{"compound": "a-InGaZnO₄ model prepared by cooling at 3 K/ps", "system": "O atom (bonded to 3 Ga; 3.20 Å from the defect) at an O vacancy (charge +2; the missing O was bonded to 2 In, 1 Ga and 1 Zn; nearest metals In at 2.4 Å, In at 2.5 Å, Zn at 2.5 Å, Ga at 2.9 Å and Ga at 3.4 Å)", "method": "r2SCAN", "remark": "such values missed their lab check; a learned potential made the glass", "¹⁷O quadrupolar coupling constant C_Q [MHz]": 6.09, "quadrupolar asymmetry parameter ηQ": 0.42}